When the reaction Zr(PEt3)2* + 4 F* → ZrF4(PEt3)2(g) at the added Zr atom (originally bonded to 6 F) on β-ZrF4(100) with one added ZrF4 unit (1.54 nm² cell) is calculated with HSE06-D3(BJ)//r²SCAN+rVV10 (remark: not checked against measurements; a state may be metastable; crowded by its periodic images), the energy required for desorption of the etch product is 2.81 eV.